Q: What does r²SCAN+rVV10 give for La$_4$BiSb$_2$P in P2/m?
A: The formation energy per atom is -1.50 eV per atom.

Q: What does r²SCAN give for YIr$_3$Cu$_2$ in P6/mmm?
A: The formation energy per atom is -0.33 eV per atom.